First-principles data

gas-phase dissociation Co(CO)(NO)(CNMe) → Co(CO)(NO) + CNMe, CNMe: methyl isocyanide by CCSD(T)//ωB97X-D3(BJ) (remark: not checked against measurements; some of this molecule's thresholds have a large triples correction) → bond dissociation energy D_0 1.87 eV